Calculated properties

organosilicate glass (SiCOH) with CH2 as a quarter of its bridges (modelled as Si32C16O48H32), one Ne atom, at one cell's lowest site, centred 2.75 Å from the nearest atom of the undisturbed glass, closest contact Ne to H 2.76 Å by PBE0-D3(BJ) on r²SCAN+rVV10 geometries (remark: not checked against measurements; the glass is a bond-switching model) -> incorporation energy relative to the isolated gas species (negative if bound) -0.06 eV
gas-phase insertion pathway from IrH(CO)4 + SiH2 to Ir(SiH3)(CO)4 by ωB97X-D3(BJ) -> Ir–H distance in the product (broken bond) 3.29 angstrom, Ir–H Mayer bond order in the product (broken bond) 0.00, new Ir–Si bond length in the product 2.44 angstrom, Mayer bond order (MBO) of the newly formed Ir–Si bond in the product 0.76, new Si–H bond length in the product 1.49 angstrom, Mayer bond order (MBO) of the newly formed Si–H bond in the product 0.95
baddeleyite-type hafnia, Ag_i, spin magnetic moments of 0 and 1 μB in charge states +3 and +2, respectively by hybrid DFT (HSE06) (remark: the host also self-traps holes; such energies were too low in their lab check) -> vertical photoionization energy for hole emission from charge state +3 2.29 eV
bare RuAl(110), surface Ru atom (bonded to H, 6 Al and 4 Ru; level with the adsorbate-free surface's top heavy atom) beside reacted SiH2I2 (split into SiH (on Ru), H (on Ru), I (on Ru) and I (on Al and Ru)), coverage 1.00 per nm² by RPBE ΔSCF on r²SCAN+rVV10 geometries (remark: its lab check passed, but had no case like this; other products may be lower) -> Ru 3d5/2 binding energy shift relative to the substrate peak -0.09 eV
methylated a-SiO2 (SiOCH model) with 2.8 Si-CH3 and 1.4 OH per nm², reaction Ru(tmm)(CO)3 → Ru(tmm)(CO)2* + CO (Ru(tmm)(CO)3 = tricarbonyl(trimethylenemethane)ruthenium) at a full inhibitor layer of HCOOH (bound by HCOOH + OH* → CHO2* + H2O; 1.4 per nm²), less one molecule per cell,, surface cell area 1.45 nm², p = 10 Pa by transition-state theory on r²SCAN+rVV10 (remark: not checked against measurements; one patch of a glass that a learned potential made; the slab may have a lower form; with estimated vibrations) -> Arrhenius activation energy for desorption of the gaseous product at 250 °C 0.19 eV, base-10 logarithm of the Arrhenius A factor for release of the gaseous product from the surface, in s⁻¹, at 250 °C 14.0, log10 of the first-order rate constant for desorption of the gaseous product in s⁻¹ at 250 °C 12.1
amorphous InGaZnO4 of low density (4.75 g/cm³), Ga atom (neighbours O at 1.95, 1.99 and 2.02 Å; H at 1.56 and 1.85 Å; nearest metal Ga at 2.94 Å; 1.56 Å from the defect) at an O vacancy holding two H (charge 0; as two H on metals; the missing O was bonded to 1 Ga and 2 Zn; nearest metals Ga at 1.8 Å, Zn at 2.0 Å, Zn at 2.8 Å, In at 2.9 Å and Ga at 3.7 Å) by r²SCAN ΔSCF (remark: not checked against measurements; a learned potential made the glass) -> Ga 2p BE shift vs. mean Ga BE of the defect-free film -0.02 eV
amorphous indium zinc oxide with an atomic In:Zn ratio of 1:2, O atom (bonded to 1 In and 2 Zn; to 1 In and 3 Zn without the defect; 3.76 Å from the defect) at interstitial H (charge -1; as H on metal; nearest metals Zn at 1.6 Å, Zn at 1.8 Å, Zn at 2.3 Å, Zn at 3.1 Å and In at 3.3 Å) by HSE06 on r²SCAN geometries (remark: such values missed their lab check; a learned potential made the glass; usually not the lowest form at this charge; includes a lasting rearrangement of the glass) -> ¹⁷O NMR quadrupolar coupling parameter C_Q 5.72 MHz
adsorbed CH2 on bare W(110), adsorbed as the whole molecule, 0.88 per square nanometre by r²SCAN+rVV10 -> length of the shortest adsorbate-to-surface C-W bond 2.20 angstrom, length of the shortest adsorbate-to-surface H-W bond 1.95 angstrom, largest change in d(C–H) from the free to the adsorbed molecule 0.100 angstrom